First-principles data

clean RuAl(110), surface Al atom (bonded to 6 Ru and 3 Al, and to Ti of the adsorbate; level with the adsorbate-free surface's top heavy atom) beside intact adsorbed Ti(NMe2)4, coverage 1.00 × 10¹⁴ cm⁻² by RPBE ΔSCF on r2SCAN+rVV10 geometries (remark: its lab check passed, but had no case like this; its calibration, in a metal, may not carry over) => Al 2p3/2 core-level binding energy relative to EF (calibrated against one experimental peak) 72.03 eV
P42/nmc-phase Hf₀.₅Zr₀.₅O₂ whose cation sites are 12.5% Sc and whose O sites are 3.12% vacant, the vacancies compensating the dopant, -2% biaxial strain relative to the polar phase's (001) plane, lowest-energy orientation for this phase, one Hf₁₄Zr₁₄Sc₄O₆₂ SQS cell by r2SCAN+rVV10 (remark: not checked against measurements) => shortest edge length of the pseudo-cubic unit cell 4.943 Å, intermediate-length cell edge in the pseudocubic setting 5.111 Å, length of the longest pseudocubic cell edge 5.156 Å